Calculated properties

Within DFT (r2SCAN), a neutral Se vacancy (next to 3 Cd and 1 Mg) in MgCdSe2 (R3m) (28-atom cell) is found to have an average outward displacement of the defect's nearest neighbors of -0.328 Å and a largest host-atom relaxation distance of 0.632 Å.

A neutral vacant iodine site (Vac_I) in RuPd4AlI2 (#139) (supercell size: 32 atoms) was studied in PBE+D3(BJ), where its average outward displacement of the defect's nearest neighbors equals -0.030 Å and its largest host-atom relaxation distance equals 0.043 Å.

Within DFT (PBE), a neutral vacant oxygen site (Vac_O) (next to 1 Cd, 1 Ga and 2 In) in CdInGaO4 (#74) (supercell size: 28 atoms) is found to have an average outward displacement of the defect's nearest neighbors of -0.100 Å and a largest host-atom relaxation distance of 0.465 Å.

Within DFT (PBE), a neutral vacant zinc site (Vac_Zn) in BeZnO2 (#156) (supercell size: 36 atoms) is found to have an average outward displacement of the defect's nearest neighbors of 0.010 Å and a largest host-atom relaxation distance of 0.130 Å.

A neutral C vacancy in YNbC2 (R-3m) (28-atom cell) was studied in DFT (PBE), where its average outward displacement of the defect's nearest neighbors equals 0.112 Å and its largest host-atom relaxation distance equals 0.200 Å.

A neutral vacant osmium site (Vac_Os) in CsOs2O6 (#141) (supercell size: 36 atoms) was studied in DFT (PBE), where its average outward displacement of the defect's nearest neighbors equals 0.162 Å and its largest host-atom relaxation distance equals 0.279 Å.

Within DFT (PBE), a neutral vacant lithium site (Vac_Li) in layered lithium cobaltate (supercell size: 28 atoms) is found to have an average outward displacement of the defect's nearest neighbors of 0.051 Å and a largest host-atom relaxation distance of 0.089 Å.

A neutral vacant aluminum site (Vac_Al) in ordered Rb0.5K0.5AlF4 (#65) (supercell size: 24 atoms) was studied in DFT (PBEsol), where its average outward displacement of the defect's nearest neighbors equals 0.016 Å and its largest host-atom relaxation distance equals 1.253 Å.

A neutral O vacancy (site 1 of 4) in NbTi3O8 (P2/m) (24-atom cell) was studied in DFT (PBE), where its average outward displacement of the defect's nearest neighbors equals 0.282 Å and its largest host-atom relaxation distance equals 0.444 Å.

A neutral vacant hafnium site (Vac_Hf) (site 1 of 3) in Hf2CN (#12) (supercell size: 24 atoms) was studied in DFT (PBE), where its average outward displacement of the defect's nearest neighbors equals 0.099 Å and its largest host-atom relaxation distance equals 0.166 Å.

Within DFT (PBEsol), a neutral vacant antimony site (Vac_Sb) (next to 3 Al and 1 Ga) in InGaAlSb3 (#156) (supercell size: 24 atoms) is found to have an average outward displacement of the defect's nearest neighbors of -0.289 Å and a largest host-atom relaxation distance of 1.088 Å.

A neutral vacant selenium site (Vac_Se) in Cd3S2Se (#157) (supercell size: 36 atoms) was studied in DFT (PBEsol), where its average outward displacement of the defect's nearest neighbors equals -0.290 Å and its largest host-atom relaxation distance equals 0.636 Å.

A neutral vacant hydrogen site (Vac_H) (next to 2 Cs and 4 Rb) in ordered Cs0.25Rb0.75H (#221) (supercell size: 32 atoms) was studied in DFT (PBEsol), where its average outward displacement of the defect's nearest neighbors equals 0.115 Å and its largest host-atom relaxation distance equals 0.139 Å.

Neutral antisite bismuth on the vanadium sublattice (Bi_V) in BiVP2Br2 (#6) (supercell size: 24 atoms) was studied in PBE+D3(BJ), where its average outward displacement of the defect's nearest neighbors equals 0.512 Å and its largest host-atom relaxation distance equals 0.577 Å.

A neutral O vacancy (next to 1 Si and 2 Sn) in SnSiO4 (Cmmm) (under +2% of biaxial strain in the (001) plane ({001} on the underlying tetragonal axes), 24-atom cell) was studied in DFT (PBEsol), where its average outward displacement of the defect's nearest neighbors equals -0.090 Å and its largest host-atom relaxation distance equals 0.213 Å.

Neutral antisite sulfur on the tin sublattice (S_Sn) (next to 6 Se) in SnSSe (#156) (supercell size: 24 atoms) was studied in r2SCAN+rVV10, where its average outward displacement of the defect's nearest neighbors equals -0.087 Å and its largest host-atom relaxation distance equals 0.091 Å.